We ran RPBE//rev-vdW-DF2 on the reaction Ru(C2H5)* + H* → Ru* + C2H6* on Ru(10-15) (remark: this method puts whole depositions too far uphill) and found that its reaction energy (each species adsorbed separately) is 0.24 eV.